Calculated properties

Crystal  Space group  System  Method  Remark  Result
monoclinic HfO2  -  tungsten interstitial (W_i), spin magnetic moments of 0 and 1 μB in charge states +2 and +1, respectively  DD-r2SCAN  a lower electronic state was found; such barriers missed their lab check, and real ones can be far lower  classical capture barrier from the configuration-coordinate curves (electron capture at charge +2) 0.32 eV; Marcus capture barrier (electron capture at charge +2) 0.15 eV
low quartz (SiO2)  -  complex of a zirconium-for-silicon substitution and the lithium interstitial (Zr_Si–Li_i), spin magnetic moments of 0 and 1 μB in charge states +1 and 0, respectively  DFT (r2SCAN)  from an extrapolated curve; such barriers missed their lab check, and real ones can be far lower  classical capture barrier from the configuration-coordinate curves (electron capture at charge +1) 0.01 eV; Marcus capture barrier (electron capture at charge +1) 0.00 eV
rutile GeO2  No. 136  osmium-for-germanium substitution (Os_Ge), spin magnetic moments of 0 and 1 μB in charge states +2 and +1, respectively  DD-r2SCAN  a lower electronic state was found; such barriers missed their lab check, and real ones can be far lower  classical capture barrier from the configuration-coordinate curves (hole capture at charge +1) 0.04 eV; Marcus capture barrier (hole capture at charge +1) 0.03 eV
baddeleyite (ZrO2)  -  gold-for-zirconium substitution (Au_Zr), spin magnetic moments of 0 and 1 μB in charge states -1 and -2, respectively  DFT (r2SCAN)  the host also self-traps holes; such barriers missed their lab check, and real ones can be far lower  classical capture barrier from the configuration-coordinate curves (hole capture at charge -2) 0.62 eV; Marcus capture barrier (hole capture at charge -2) 0.48 eV